Computed values

r²SCAN predicts that an O atom (bonded to 2 In and 1 Ga; 3.21 Å from the defect) at interstitial H (charge +1; as a hydroxyl; nearest metals In at 2.7 Å, In at 2.8 Å, Zn at 2.9 Å, In at 3.2 Å and In at 3.6 Å) in low-density amorphous structure of InGaZnO4 at 4.75 grams per cubic centimetre (remark: such values missed their lab check; a learned potential made the glass; includes a lasting rearrangement of the glass) has a ¹⁷O quadrupole coupling C_Q (eQV_zz/h) of 4.02 MHz and an asymmetry η_Q of the quadrupole coupling tensor of 0.31.